First-principles data

a single Zr adatom at a B step (with a triangular microfacet) of Rh(111)
functional: PBEsol
remark: the same calculation in r2SCAN+rVV10 missed its lab check on metal adatoms
adsorption energy of the adatom attached to the step from the lower terrace, free-atom reference (negative = bound): -9.015 eV